Simulation summary

[mTASK] TiP2O6F2 (space group P-3m1, #164), two-dimensional crystal, 2 layers: electron effective mass = 1.14 electron masses
[vdW-DF-cx] LaPdGeP(100) slab (space group P4/nmm, #129), 8.3 Å film: work function = 3.58 eV
[N12] PdAu2Zn5 (space group C2/m, #12), palladium-site indium (InPd), 1 in 4 (remark: doubtful: it includes the strain energy of another functional's geometry): substitution energy = 1.85 eV
[r2SCAN] BaCu2Si(11-20) slab (space group P6_3/mmc, #194), 10.3 Å film: calculated band gap = 0.00 eV
[r²SCAN+D3(BJ)] PdCu4Zn5 (space group P4/mmm): calculated band gap = 0.00 eV
[OFR2] In4Ga3P6As (space group Cm), neutral Ga-on-In antisite (site 4 of 4), 42-atom cell, from the pure elements (remark: doubtful: it includes the strain energy of another functional's geometry): formation energy = -0.34 eV
[r2SCAN] GaAl2N2P (space group P1), Sn substituting for Al (site 3 of 4), 1 in 8: lattice constant a = 3.420 Å, lattice constant b = 5.529 Å, lattice constant c = 9.159 Å, mean distance from the doped site to its 3 nearest neighbours = 2.248 Å, change in volume per atom = 3.994 %
[LDA] Au2Al(001) slab (space group Pnma, #62), 13.3 Å film: work function = 4.95 eV
[HSE06] Mg6IrPd2 (space group P-3m1, #164), neutral missing magnesium atom (VMg) (next to 1 Ir, 3 Mg and 3 Pd), 36-atom cell: density of states within about 0.4 eV of the Fermi level = 0.339 states/eV per atom
[r2SCAN] Ba2PrSbO6 (space group R-3, #148): calculated widest gap near the Fermi level = 2.311 eV, calculated gap between filled and empty levels = 0.000 eV
[MACE-MPA-0 (machine-learned potential)] CaRh3GaGe (space group P-6m2, #187), neutral gallium on the germanium site (GaGe), 36-atom cell, from the pure elements: formation energy = 0.17 eV
[optB88-vdW] ScTi2PtN (space group I4/mcm) (remark: doubtful: it includes the strain energy of another functional's geometry): formation energy = -1.47 eV per atom